Computed values

- tetragonal LaY2Co2B2C3 [I4/mmm]: r²SCAN total magnetic moment per atom 0.11 Bohr magnetons per atom